Computed values

Within r²SCAN+rVV10, pseudomorphic Ir on clean Ti-terminated TiN(111) is found to have an ε = (a_∥ − a_0)/a_0, with a_0 from the film's own fcc (111) of 10.2 %. Within rev-vdW-DF2, CCHCHCHCCHCHC adsorbed on Rh(111) with an I precoverage of 3.0 nm⁻² (surface cell area 1.01 nm²) (remark: this method missed its lab check on clean surfaces) is found to have a formation energy referenced to gas-phase CH₄ and H₂ of 8.22 eV and an adsorption energy penalty vs. the clean surface (positive = weaker binding) of 0.81 eV. A Ga atom (bonded to 4 O; 3.12 Å from the defect) at an O vacancy holding one H (charge -1; as H on metal; the missing O was bonded to 1 In and 2 Ga; nearest metals Ga at 1.8 Å, Ga at 2.0 Å, Ga at 2.8 Å, In at 3.0 Å and Zn at 3.3 Å) in amorphous In-Ga-Zn-O (In:Ga:Zn = 1:3:2) was studied in r2SCAN (remark: not checked against measurements; a learned potential made the glass; metals trap two of the electrons, and in HSE06 such forms are almost never as stable as charge +1; includes a lasting rearrangement of the glass; without the cell's charged background, about 0.2 eV higher per unit of positive charge; with the core hole its sign may differ), where its initial-state Ga 1s core-level binding energy shift relative to the Ga average in the defect-free film equals 0.02 eV and its Ga 1s binding energy shift in the initial-state approximation, relative to the same atom without the defect equals -0.19 eV. F_O in low quartz (silicon dioxide) (total magnetization (μB): 1 for q = 0, 0 for q = -1, metastable minimum for q = -1) was studied in DD-r²SCAN (remark: one charge is never the lowest (negative U); such values missed their lab check), where its emission FWHM at 0 K for electron capture in charge state 0 equals 0.70 eV and its emission FWHM at 0 K for hole capture in charge state -1 equals 0.71 eV. dissociation of adsorbed CH₃CH into adsorbed CH₃C and an adsorbed H atom on Ni-terminated δ-Ni₂Si(100) (axes b < a < c) was studied in optB88-vdW//rev-vdW-DF2 (remark: the same calculation in rev-vdW-DF2 missed its lab check), where its activation energy from the adsorbed reactant equals 0.84 eV. Within r²SCAN+rVV10//rev-vdW-DF2, the splitting of an adsorbed C₂H₆ molecule into 2 CH₃ adspecies on Ru(101̄1) (remark: not checked against measurements) is found to have a ΔE_r (each adsorbed species calculated separately) of -0.94 eV. Within optB88-vdW//r²SCAN+rVV10, the reaction MoOF4 → MoOF3* + F* on clean (110) facet of W (1.13 nm² supercell) (remark: r2SCAN+rVV10 missed its lab check on barriers; a lower path may exist; other bonds change too; the adsorbed molecule has a nearly broken bond) is found to have an E_TS − E_IS, with the adsorbed state as initial state (IS) of 0.06 eV. gaseous AsH(tBu) (name: (tert-butyl)hydridoarsenic) was studied in B2GP-PLYP-D3(BJ)//ωB97X-D3(BJ) (remark: not checked against measurements), where its vertical IE equals 8.26 eV, its adiabatic IE with rearrangement upon ionization equals 7.69 eV, its electron affinity (vertical) equals 0.94 eV, its AEA equals 1.03 eV and its anion VDE equals 1.03 eV.